DFT results

B2GP-PLYP-D3(BJ)//ωB97X-D3(BJ) gives the gas-phase dissociation BMe3 → BMe2 + CH3 (remark: not checked against measurements) a bond dissociation energy at 0 K of 4.32 eV.
r2SCAN+rVV10 with PBEsol's Born charges and ε∞ gives perovskite SrTiO3 ((001) film at +3% biaxial strain, space group Ima2, pseudocubic axes a ≤ b, single domain at 0 K and fixed strain) (remark: this method missed its lab check; the cell is polar, so this may be a frozen ferroelectric's response; omits the quantum motion that keeps real SrTiO3 non-polar) a mean static permittivity of 51.9, a static permittivity normal to the film of 64.1, a static permittivity along a of 45.8, a static permittivity along b of 45.8 and a static permittivity along c of 64.1.
scalar-relativistic MP2 gives a neutral Si atom interacting with a neutral Rb atom in vacuum (lowest-energy electronic solution found, vs. two non-interacting atoms) (remark: not checked against measurements) an interaction energy (2.2 Å apart) of 1.379 eV, an interaction energy (2.4 Å apart) of -0.052 eV and an interaction energy (2.6 Å apart) of -0.895 eV.
PBEsol on HSE06 geometries gives interstitial N in beta-Ga2O3 in C2/m (charge 0, spin 1/2, about C1 symmetry, nucleus: Ga with 3 O at 1.82 to 1.84 Å and 1 N at 1.89 Å, 1.89 Å from the atom with the most spin) (remark: the isotropic part lacks core polarization) an isotropic ⁶⁹Ga hyperfine coupling a of -58.8 MHz and an axial ⁶⁹Ga hyperfine coupling b (A∥ = a + 2b) of 5.75 MHz.
LDA gives zinc blende GaN with Si on 18.8% of the cation sites and compensating vacancies on 6.25% of the cation sites (stress-free, one quasi-random Ga36Si9N48 cell) (remark: not checked against measurements) an energy relative to the wurtzite phase of 30.3 meV per formula unit.
RPBE//rev-vdW-DF2 predicts that the decomposition CH3CNCH3* → CH3NCCH2* + H* over Si-terminated IrSi(011), indexed with b < a < c has an activation barrier from the adsorbed reactant of 1.34 eV.
r2SCAN on r2SCAN+rVV10 geometries gives a C atom (bonded to 2 H, C and Al; one of 3 alike) of intact adsorbed AlEt3 on Si3N4(0001) (β phase, NH2: 6.0 nm⁻², NH: 6.0 nm⁻²) (at a coverage of 0.67/nm²) a Bader charge of C (ground state) of -0.60 e, a Bader charge of C (with the core hole, counting its charge) of -1.27 e, an adsorbate's gain of Bader electrons with the core hole (which overstates the charge transfer) of 0.07 and a range of the initial-state C 1s shifts over the like atoms (highest less lowest) of 0.12 eV.
r2SCAN + SOC + Boltzmann transport with a constant mean free path gives YOsB2 in Pnma (r2SCAN structure, axes b < a < c) (remark: the same calculation in r2SCAN missed its lab check; a component's sign depends on the scattering that is assumed) an ordinary weak-field Hall coefficient at 295 K (negative if electron-like) (field along a) of -9.82 ×10⁻¹⁰ m³/C, an ordinary weak-field Hall coefficient at 295 K (negative if electron-like) (field along b) of 13.5 ×10⁻¹⁰ m³/C, an ordinary weak-field Hall coefficient at 295 K (negative if electron-like) (field along c) of -2.76 ×10⁻¹⁰ m³/C and an ordinary weak-field Hall coefficient at 295 K (negative if electron-like) (averaged over directions) of 0.302 ×10⁻¹⁰ m³/C.
ωB97M-V//ωB97X-D3(BJ) predicts that the gas-phase dissociative electron attachment e⁻ + disilazane → SiH3NHSiH2 + H⁻ (remark: not checked against measurements) has a thermochemical threshold energy at 0 K of 3.13 eV.
ωB97M-V//ωB97X-D3(BJ) gives the homogeneous gas-phase protolytic reaction between SiH2Cl2 and CH3CH(CH3)OH producing SiHCl2OCH(CH3)2 and H2 (remark: this method missed its lab check on activation energies) an activation enthalpy at 298 K (from separated reactants, singlet path) of 101.2 kJ/mol.
r2SCAN on r2SCAN+rVV10 geometries gives a surface O atom (bonded to H and 2 Al; donating an H bond to O; 3.3 Å below the adsorbate-free surface's top heavy atom) beside reacted XeF2 (split into Xe (with no bond to the surface) and 2 × F (on Al)) on a-Al2O3 (7.2 OH/nm²) (at a coverage of 0.90/nm²) (remark: one small patch, and a learned potential made the glass; the surface is metastable, as it has a lower form; other products may be lower) a Bader charge of O (ground state) of -1.55 e and a Bader charge of O (with the core hole, counting its charge) of -0.92 e.
HSE06 gives SrRh2Ge2 in I4/mmm (r2SCAN structure) a ballistic conductance per area (across the (001) plane) of 0.405 ×10¹⁵ S/m², a ballistic conductance per area (across the (100) plane) of 0.295 ×10¹⁵ S/m², a ballistic conductance per area (across the (110) plane) of 0.293 ×10¹⁵ S/m², a ballistic conductance per area (across the (101) plane) of 0.325 ×10¹⁵ S/m² and a ballistic conductance per area (across the (111) plane) of 0.304 ×10¹⁵ S/m².
PBEsol predicts that the CsCl-type RuAl(110) / C11b MoSi2(110) junction (layers listed bottom to top, 11:8 commensurate supercell, up to 2.1% strain, close-packed directions misaligned by 13° between successive crystals) (remark: the same calculation in r2SCAN missed its lab check; an idealized interface) has a work of adhesion (between the lower RuAl and the upper MoSi2) of 3.93 J/m².
r2SCAN-D4/SMD//B3LYP-D4 gives the aqueous cleavage of the Si-Ge bond of SiH2(OH)-Ge(SiH3)3 (a cluster model of SiGe) by OH⁻ (3 further explicit waters, etchant at 1 mol/L, direct path with no adduct) (remark: this method missed its lab check) a Gibbs energy of the reactant complex relative to the separated reactants (25 °C) of -19.8 kJ/mol, a Gibbs energy of the first transition state relative to the separated reactants (Si-O forms, Si-Ge breaks and H transfer, 25 °C) of 39.0 kJ/mol, a Gibbs energy of the intermediate relative to the separated reactants (with the bond broken and a new group on the center, 25 °C) of -59.9 kJ/mol, a Gibbs energy of the second transition state relative to the separated reactants (H transfer, 25 °C) of -37.0 kJ/mol and a Gibbs energy of the product complex relative to the separated reactants (25 °C) of -76.7 kJ/mol.
r2SCAN+rVV10 predicts that one NH3 molecule in low-density amorphous SiO2 network (at one cell's limiting aperture, a ring window of 9 Si and 9 O atoms, centered 2.58 Å from the closest atom of the undeformed glass, nearest contact H–O 2.24 Å) (remark: not checked against measurements; the glass is a bond-switching model) has a barrier to permeation (highest point of the easiest path through the glass, relative to the free gas) of -0.17 eV, a barrier to diffusion (highest point of the easiest path through the glass, relative to the lowest site) of 0.65 eV and a zero-point correction to the barrier to permeation of 0.07 eV.
DD-RSH-CAM gives interstitial Pd in monoclinic HfO2 in P21/c (remark: a lower state may be missing; this method missed its lab check on levels) an emission width at 300 K (hole capture at charge +1) of 0.78 eV.
optB88-vdW//rev-vdW-DF2 gives EtCp-covered Rh(211) (supercell area of 1.78 nm²) (remark: not checked against measurements; at best metastable in rev-vdW-DF2; a forced packing, past saturation) a mean formation energy per adsorbate (4.5 per nm², against CH4(g) and H2(g)) of 6.20 eV.
r2SCAN gives monoclinic (P21/c) ZrO2 with Y on 6.25% and Ga on 6.25% of cation sites and compensating vacancies on 3.12% of O sites (fully relaxed Zr28Y2Ga2O62 supercell, one special quasi-random structure) (remark: not checked against measurements) a theoretical band gap (counting any defect levels) of 4.12 eV.
CCSD(T)//ωB97X-D3(BJ) predicts that electron-impact ion-pair formation from gas-phase V(SiH3)Cl3 giving rearranged V(SiH3)Cl2⁺ and Cl⁻ (remark: not checked against measurements; some of this molecule's thresholds have a large triples correction) has a thermochemical threshold energy at 0 K of 7.51 eV.
RPBE//rev-vdW-DF2 gives SiH3* on W(110) (remark: the same calculation in rev-vdW-DF2 missed its lab check) a formation energy (against SiH4(g) and H2(g)) of -1.83 eV.
rev-vdW-DF2//r2SCAN+rVV10 predicts that the reaction MoCl5 → MoCl4* + Cl* (opening one of the surface's Si-Si bonds) on H-terminated Si(100)-(2×1), one H per surface dimer atom (surface cell area 1.18 nm²) (remark: not checked against measurements) has a reaction energy (from the separated reactants to the adsorbed products) of -0.63 eV.
r2SCAN gives an In atom (neighbours O at 2.15, 2.15, 2.23, 2.24 and 2.32 Å; nearest metal Ga at 2.98 Å; 2.12 Å from the defect) with the most spin in its sphere at an O vacancy (charge +1; the missing O was bonded to 2 In and 2 Zn; nearest metals Zn at 1.7 Å, In at 2.1 Å, In at 2.2 Å, Zn at 2.9 Å and Zn at 3.4 Å) in amorphous InGaZnO_x (In/Ga/Zn molar ratio 5/1/3) (remark: not checked against measurements; a learned potential made the glass; the structure isn't a minimum in HSE06; it may ionize in a larger cell; this method's Ga and In couplings were 30 to 70% too small in two measured radicals; the isotropic part lacks core polarization; this form is never the stable one in HSE06) an isotropic ¹¹⁵In hyperfine coupling of 1452 MHz, a principal ¹¹⁵In hyperfine value (smallest in size) of 1406 MHz, a principal ¹¹⁵In hyperfine value (middle in size) of 1412 MHz and a principal ¹¹⁵In hyperfine value (largest in size) of 1538 MHz.
r2SCAN+rVV10 gives polar orthorhombic (Pca21) HfO2 with Ba on 3.12% of the cation sites and compensating vacancies on 1.56% of the O sites ((001) film at -3% biaxial strain, one quasi-random Hf31BaO63 cell, uniform polarization reversal with the polar and spacer layers swapping roles) (remark: this method missed its lab check; real films switch at far lower fields) an intrinsic coercive field from the path's steepest slope (forward) of 19.2 MV/cm and an intrinsic coercive field from the path's steepest slope (backward) of 16.0 MV/cm.
r2SCAN predicts that an unsupported 0.99-nm-thick nanosheet with (0001) faces, made of tungsten monocarbide in P-6m2 (7 atomic planes, both outermost planes W, [1-100] transport at 300 K) (remark: not checked against measurements) has a ballistic conductance per width (Fermi level shifted by -0.2 eV) of 6.43 G₀/nm, a ballistic conductance per width (Fermi level shifted by -0.1 eV) of 6.40 G₀/nm, a ballistic conductance per width (Fermi level shifted by +0.1 eV) of 5.44 G₀/nm and a ballistic conductance per width (Fermi level shifted by +0.2 eV) of 4.59 G₀/nm.